Simulation summary

According to LDA, Cd2Li2PSb (#160) has a calculated band gap of 0.00 eV.